Computed values

With DFT (r2SCAN), we obtain for the (111) surface of Si31Bi (I-43m) a γ_surf of 1.44 J/m2.